Computed values

At the HSE06 hybrid DFT level, WNi3 (Pm-3n) shows a lowest optical phonon frequency at Γ (imaginary shown as negative) of 112.5 cm^-1.

At the GGA-PBEsol level, Sr2Au6Sn (C2/m) shows a lowest optical phonon frequency at Γ (imaginary shown as negative) of 42.76 cm^-1.